Computed values

Q: What does r2SCAN+rVV10 give for the band of the symmetric N-H stretch of weakly hydrogen-bonded NH2 bonded to Si (2 modes per cell) at the reacting site after the step N-H* + HfCl4 → N-HfCl3* + HCl on α-cristobalite SiO2(101) with a surface NH2 density of 4.9 nm⁻² (in-plane cell area of 1.6 nm²) (remark: one of several forms of this termination; the product may have lower forms)?
A: The mean internuclear distance r of the bonds taking part in the stretch is 1.015 Å, the longitudinal interatomic force constant (Cartesian IFC) of the bond is 41.0 eV/Å² and the H···N hydrogen-bond length is 2.53 Å.